Calculated properties

- wurtzite gallium mononitride, nearest-neighbor Li_Ga–B_Ga pair, q = -1, point group C1: HSE06 at r2SCAN's lattice interatomic distance d_B–N from the defect B, averaged over 4 adjacent N atoms 1.641 Å, interatomic distance d_Li–N from the defect Li, averaged over 3 adjacent N atoms 1.964 Å